Simulation summary

crystal & system & method & remark & E$_{seg}$ at the most stable site (reference: most stable site in bulk W, negative = bound) [eV] \\
\hline
bcc W Σ5 (210)[001] symmetrical tilt grain boundary containing B & 1.11 solutes per nm² of boundary & RPBE & the same calculation in r2SCAN missed its lab check & -3.95 \\